Computed values

formula  space group  system  theory  remark  result
OsO<sub>2</sub>Br<sub>2</sub>  Fmmm, No. 69  -  vdW-DF-cx  doubtful: the average over energy may be far from the value at the Fermi level itself, and can even change the other way  N(E) within ~0.4 eV of E<sub>F</sub> 0.686 states/eV per atom
TaWMo4RuIr  Pmm2, No. 25  -  DFT (r2SCAN)  -  N(E) within ~0.4 eV of E<sub>F</sub> 0.968 states/eV per atom; VRH shear modulus G 120.7 GPa; polycrystalline Young's modulus (Hill) 317.8 GPa; E<sub>mix</sub> (ref. W<sub>2</sub>Mo<sub>4</sub>RuIr and Ta<sub>2</sub>Mo<sub>4</sub>RuIr, both Pmmm) -5.546 meV atom⁻¹; ν (Hill average) 0.317; aggregate compressional wave velocity V<sub>P</sub> 5.697 km s⁻¹
SnTiS2Se2  P-1  -  rev-vdW-DF2  -  N(E) within ~0.4 eV of E<sub>F</sub> 0.298 states/eV per atom
WV2O6  P42/mnm  Ga substituting for V, 1 in 8  DFT-PBEsol  -  N(E) within ~0.4 eV of E<sub>F</sub> 0.494 states/eV per atom; spin polarization around the Fermi energy 45.49 %; total spin moment m<sub>s</sub> of the cell 12.86 μ_B; maximum site-projected spin moment 1.333 μ_B
AuSe<sub>6</sub>Br<sub>2</sub>  P-1, No. 2  neutral interstitial gold, 27-atom cell  DFT (r2SCAN)  doubtful: the average over energy may be far from the value at the Fermi level itself, and can even change the other way  N(E) within ~0.4 eV of E<sub>F</sub> 0.243 states/eV per atom
NbWMo2Te8  P-6m2  S substituting for Te (site 1 of 4), 1 in 32  r2SCAN+rVV10  doubtful: the cells may differ in a second way, such as a distortion that only some of them made, so their differences needn't come from the stated change  N(E) within ~0.4 eV of E<sub>F</sub> 0.305 states/eV per atom
ordered Hf<sub>0.375</sub>Zr<sub>0.5</sub>Ti<sub>0.125</sub>N  P3m1, No. 156  carbon dopant on a nitrogen site (site 2 of 8), 12.5% C  r2SCAN+SOC  -  N(E) within ~0.4 eV of E<sub>F</sub> 0.248 states/eV per atom
Pd<sub>4</sub>MnTi<sub>3</sub>  P4/mmm, No. 123  neutral titanium vacancy (8-fold site), 32-atom cell  vdW-DF3-opt1  -  N(E) within ~0.4 eV of E<sub>F</sub> 0.673 states/eV per atom
triclinic WCuO<sub>4</sub>  P-1, No. 2  rhenium dopant on a copper site, 1 in 4  DFT-PBEsol  not the ground state  N(E) within ~0.4 eV of E<sub>F</sub> 0.404 states/eV per atom; spin polarization around the Fermi energy 34.58 %; total spin moment m<sub>s</sub> of the cell 2 μ_B
La5CSe4  I4  -  DFT (LDA)  -  N(E) within ~0.4 eV of E<sub>F</sub> 0.429 states/eV per atom
AlLa<sub>3</sub>O  Pm-3m, No. 221  neutral hydrogen at an interstitial site, 40-atom cell  hybrid DFT (HSE06)  -  N(E) within ~0.4 eV of E<sub>F</sub> 0.495 states/eV per atom
W<sub>4</sub>C<sub>3</sub>  I4/mmm, No. 139  -  rev-vdW-DF2  -  N(E) within ~0.4 eV of E<sub>F</sub> 0.395 states/eV per atom
ordered LaZr<sub>0.25</sub>Ti<sub>0.75</sub>Si  I-42m, No. 121  -  SCAN+rVV10  -  N(E) within ~0.4 eV of E<sub>F</sub> 1.110 states/eV per atom; E<sub>mix</sub> (ref. LaZrSi and LaTiSi, both P4/nmm) 8.923 meV atom⁻¹
Pd<sub>2</sub>PtAl  C2/m, No. 12  -  r2SCAN+SOC  -  N(E) within ~0.4 eV of E<sub>F</sub> 0.688 states/eV per atom
Ti<sub>4</sub>BN<sub>2</sub>  Cmcm, No. 63  -  r2SCAN+D3(BJ)-ATM  -  N(E) within ~0.4 eV of E<sub>F</sub> 0.434 states/eV per atom
Al<sub>3</sub>Ru<sub>2</sub>  I4/mmm, No. 139  iron dopant on an aluminum site (next to 6 Al and 8 Ru), 1 in 15  DFT-PBEsol  -  N(E) within ~0.4 eV of E<sub>F</sub> 0.342 states/eV per atom; spin polarization around the Fermi energy 0.21 %; total spin moment m<sub>s</sub> of the cell 2.617 μ_B; maximum site-projected spin moment 2.619 μ_B
Ag<sub>2</sub>RuSc<sub>3</sub>  P4/mmm, No. 123  neutral scandium vacancy (14-fold site), 24-atom cell  HISS  -  N(E) within ~0.4 eV of E<sub>F</sub> 0.444 states/eV per atom
TaTi<sub>5</sub>C<sub>5</sub>  P-1, No. 2  neutral tantalum-on-titanium antisite (site 2 of 3), 33-atom cell  SCAN+rVV10  doubtful: the average over energy may be far from the value at the Fermi level itself, and can even change the other way  N(E) within ~0.4 eV of E<sub>F</sub> 0.346 states/eV per atom
RuCuAl4  I4/mmm  neutral Al-on-Ru antisite, 24-atom cell  hybrid DFT (HSE06)  -  N(E) within ~0.4 eV of E<sub>F</sub> 0.313 states/eV per atom
SrFe2P4  I4/mmm  As substituting for P, 1 in 16  r2SCAN+rVV10  -  N(E) within ~0.4 eV of E<sub>F</sub> 0.526 states/eV per atom
Sr2Au3AgAl4  C222  -  DFT (r2SCAN)  -  N(E) within ~0.4 eV of E<sub>F</sub> 0.446 states/eV per atom
Rh<sub>4</sub>FeZrMg<sub>2</sub>  P4/mmm, No. 123  tin dopant on a magnesium site (site 1 of 2), 1 in 8  DFT (LDA)  -  N(E) within ~0.4 eV of E<sub>F</sub> 0.530 states/eV per atom; spin polarization around the Fermi energy -48.11 %; total spin moment m<sub>s</sub> of the cell 16.81 μ_B; maximum site-projected spin moment 3.160 μ_B
Al<sub>5</sub>Co<sub>2</sub>Hf  I4/mmm, No. 139  manganese dopant on a cobalt site, 1 in 8  hybrid DFT (HSE06)  doubtful: the cell isn't fully relaxed  N(E) within ~0.4 eV of E<sub>F</sub> 0.221 states/eV per atom; spin polarization around the Fermi energy -8.18 %; total spin moment m<sub>s</sub> of the cell 10.9 μ_B; maximum site-projected spin moment 3.860 μ_B
AlPd<sub>4</sub>Mg<sub>3</sub>  I4/mmm, No. 139  neutral magnesium vacancy (14-fold site), 32-atom cell  DFT (r2SCAN)  -  N(E) within ~0.4 eV of E<sub>F</sub> 0.357 states/eV per atom
NbTi<sub>3</sub>N  Pm-3m, No. 221  neutral interstitial niobium, 35-atom cell  hybrid DFT (HSE06)  -  N(E) within ~0.4 eV of E<sub>F</sub> 0.514 states/eV per atom
LaYAgAl  F-43m  neutral Ag-on-Al antisite, 32-atom cell  optB88-vdW  -  N(E) within ~0.4 eV of E<sub>F</sub> 0.952 states/eV per atom
Ge<sub>2</sub>SiC  Pm, No. 6  indium dopant on a silicon site (next to 3 C), 1 in 6  PBEsol+D3(BJ)  -  N(E) within ~0.4 eV of E<sub>F</sub> 0.097 states/eV per atom
Al<sub>3</sub>Rh  P6<sub>3</sub>/mmc, No. 194  silicon dopant on an aluminum site (3-fold site), 1 in 24  SG4  -  N(E) within ~0.4 eV of E<sub>F</sub> 0.260 states/eV per atom
Fe3Pt4PdNi4  Pm  -  MS1  -  N(E) within ~0.4 eV of E<sub>F</sub> 0.642 states/eV per atom; spin polarization around the Fermi energy -49.12 %; maximum site-projected spin moment 3.318 μ_B
Pd<sub>2</sub>TeSe<sub>6</sub>  P-31m, No. 162  lead dopant on a palladium site, 1 in 6  optB86b-vdW  -  N(E) within ~0.4 eV of E<sub>F</sub> 0.438 states/eV per atom
Ga<sub>3</sub>Pt<sub>4</sub>Ba<sub>2</sub>Sb  C222, No. 21  neutral gallium vacancy (4-fold site), 30-atom cell  DFT (r2SCAN)  -  N(E) within ~0.4 eV of E<sub>F</sub> 0.440 states/eV per atom
Nb<sub>6</sub>C<sub>3</sub>N  R3, No. 146  germanium dopant on a carbon site (site 1 of 3), 1 in 12  r2SCAN+SOC  -  N(E) within ~0.4 eV of E<sub>F</sub> 0.416 states/eV per atom